DFT results

When silver indium aluminum oxide (AgIn<sub>8</sub>Al<sub>7</sub>O<sub>24</sub>) (P-6m2) is calculated with HSEsol, the magnetic moment is 0.00 μB per atom.
We ran r2SCAN+rVV10 on ThGeS<sub>4</sub> (P2<sub>1</sub>/c) and found that its magnetic moment is 0.00 μB per atom.
When potassium aluminate (Pna2<sub>1</sub>) is calculated with DFT (r2SCAN), the magnetic moment is 0.00 μB per atom.
We ran DFT (r2SCAN) on ordered Hf<sub>0.5</sub>Zr<sub>0.5</sub>N (I4<sub>1</sub>/amd) and found that its magnetic moment is 0.00 μB per atom.
We ran hybrid DFT (HSE06) on LiAg2CeF6 (Fm-3m) (remark: the magnetic order is undecided) and found that its magnetic moment is 0.10 μB per atom.
We ran DFT (r2SCAN) on BaPd2Se3 (P41212) and found that its magnetic moment is 0.00 μB per atom.
We ran r2SCAN+U on Ni5MnO6 (C2/m) (remark: the magnetic order is undecided) and found that its magnetic moment is 0.00 μB per atom.
When Hf<sub>3</sub>CoPt<sub>2</sub>SnSb<sub>2</sub> (Imm2) is calculated with DFT (r2SCAN), the magnetic moment is 0.00 μB per atom.
When Hf3InB5 (P-6m2) is calculated with DFT (r2SCAN), the magnetic moment is 0.00 μB per atom.
When PbVBO5 (P3121) is calculated with r2SCAN+rVV10, the magnetic moment is 0.00 μB per atom.
When rubidium aluminum tin arsenide (RbAl<sub>3</sub>SnAs<sub>4</sub>) (P3m1) is calculated with r2SCAN+rVV10, the magnetic moment is 0.00 μB per atom.
When RhBO<sub>3</sub> (R-3c) is calculated with DFT (r2SCAN), the magnetic moment is 0.00 μB per atom.
We ran DFT (PBEsol) on Sc<sub>2</sub>SiTe (R-3m) and found that its magnetic moment is 0.00 μB per atom.
When NaCuO2 (C2/m) is calculated with r2SCAN+U, the magnetic moment is 0.00 μB per atom.
When Li<sub>2</sub>Ag<sub>4</sub>Ca<sub>3</sub>Mg<sub>3</sub>F<sub>18</sub> (P4/mbm) is calculated with r2SCAN+rVV10, the magnetic moment is 0.00 μB per atom.
When zirconium lead carbide (Zr<sub>6</sub>Pb<sub>3</sub>C<sub>4</sub>) (P-6m2) is calculated with DFT (PBEsol), the magnetic moment is 0.00 μB per atom.
We ran r2SCAN+rVV10 on cesium calcium bismuth antimonide (Cs<sub>2</sub>Ca<sub>2</sub>BiSb) (P4/nmm) and found that its magnetic moment is 0.00 μB per atom.
When Cu<sub>6</sub>Ga<sub>6</sub>Te<sub>5</sub>Se<sub>7</sub> (P1) is calculated with r2SCAN+rVV10, the magnetic moment is 0.00 μB per atom.
We ran DFT (r2SCAN) on aluminum tantalum niobium oxide (Al<sub>7</sub>Ta<sub>16</sub>NbO<sub>48</sub>) (Fmmm) and found that its magnetic moment is 0.06 μB per atom.
When zirconium tantalum germanide (ZrTa<sub>11</sub>Ge<sub>24</sub>) (C222) is calculated with DFT (r2SCAN), the magnetic moment is 0.00 μB per atom.
We ran DFT (r2SCAN) on Zr<sub>6</sub>C<sub>5</sub>O (C2/m) and found that its magnetic moment is 0.00 μB per atom.
We ran DFT (PBEsol) on indium phosphide (Pa-3) and found that its magnetic moment is 0.00 μB per atom.
We ran r2SCAN+rVV10 on intermetallic Rh<sub>5</sub>Bi<sub>8</sub> (P2/m) and found that its magnetic moment is 0.00 μB per atom.
When scandium gallium aluminum oxide (ScGa<sub>2</sub>AlO<sub>6</sub>) (Pna2<sub>1</sub>) is calculated with PBE0, the magnetic moment is 0.00 μB per atom.
When Zr<sub>3</sub>Be<sub>2</sub>Si<sub>2</sub>Sb<sub>2</sub> (P-3m1) is calculated with DFT (r2SCAN), the magnetic moment is 0.00 μB per atom.
We ran r2SCAN+rVV10 on intermetallic BaIr<sub>2</sub>GaAl (P4/nmm) and found that its magnetic moment is 0.00 μB per atom.
We ran r2SCAN+U on FeTi11O24 (Immm) and found that its magnetic moment is 0.00 μB per atom.
When Gd<sub>3</sub>Al<sub>4</sub>Si<sub>2</sub>O<sub>4</sub>N<sub>7</sub> (P4bm) is calculated with r2SCAN+rVV10 (remark: the magnetic order is undecided), the magnetic moment is 0.00 μB per atom.
We ran DFT (r2SCAN) on intermetallic Ta<sub>2</sub>FeAl<sub>3</sub> (R-3m) and found that its magnetic moment is 0.42 μB per atom.
We ran r2SCAN+rVV10 on gallium rhodium telluride (GaRhTe<sub>3</sub>) (R3m) and found that its magnetic moment is 0.00 μB per atom.
When NaCuBeSnS<sub>4</sub> (I-4) is calculated with r2SCANh, the magnetic moment is 0.00 μB per atom.
We ran DFT (r2SCAN) on Mo2SiC (P63/mmc) and found that its magnetic moment is 0.00 μB per atom.